crystal & space group & theory & remark & mixing enthalpy with respect to I4/m Nb5Te4 and I4/m Ta5Te4 [meV/atom] \\
\hline
Ta3Nb2Te4 & Cm & MS1 & doubtful: it includes the strain energy of another functional's geometry & 16.52 \\